Calculated properties

Formula; Space group; System; Functional; Remark; ¹⁷⁷Hf principal hyperfine coupling constant (smallest in magnitude) [MHz]; Hafnium-177 hyperfine interaction tensor eigenvalue with the middle absolute value [MHz]; Hafnium-177 hyperfine interaction tensor eigenvalue farthest from zero [MHz]
polar orthorhombic hafnium(IV) oxide; Pca21; Si_Hf–Y_Hf complex, charge 0, spin 1/2, about C1 symmetry, nucleus: Hf with 7 O at 2.08 to 2.34 Å, 3.38 Å from the atom with the most spin; HSE06; "a lower, rearranged state exists; the electron may be partly the host's own; the isotropic part lacks core polarization"; -10.4; -11.1; -11.7
HfZrO4 (hafnium zirconate); Pc; Sr_Hf–V_O complex, polar orthorhombic phase, Hf and Zr in alternate (001) planes, charge -1, spin 1/2, on the O site with 2 Hf and 1 Zr at a mean 2.11 Å, about C1 symmetry, nucleus: Hf with 6 O at 2.03 to 2.22 Å, 3.59 Å from the atom with the most spin; HSE06; the isotropic part lacks core polarization; 58.5; 61.4; 87.2
wurtzite aluminium nitride; -; Hf_Al–Ti_Al complex, charge 0, spin 1, about C1 symmetry, nucleus: Hf with 4 N at 2.02 to 2.09 Å, part of the defect, 2.91 Å from the atom with the most spin; HSE06; "hardly checked against measurements for such a metal; the isotropic part lacks core polarization"; 9.44; 13.4; 44.4